formula  space group  case  method  EA [eV]  experiment
1T-tin diselenide  P3̄m1, #164  two-dimensional structure, 4 layers  HSEsol  5.25  SnSe2 (P-3m1): electron affinity = 5.18 eV (n-type)
GeSiO4  Cc  (010) surface, 8.9 Å film  PBEsol  5.65  -
AlN  -  (0001) film, about 15 Å thick, with Ga for the outermost Al  PBEsol  2.67  -
PbS (lead sulfide)  -  thin film exposing the (001) face, about 15 Å thick, with Sn for the outermost Pb  HSE06  3.72  -